| formula | theory | remark | energy relative to the Ibam structure [meV/atom] |
|---|---|---|---|
| CdI2-type silicon disulfide | DFT-r2SCAN | doubtful: it includes the strain energy of another functional's geometry | 133.6 |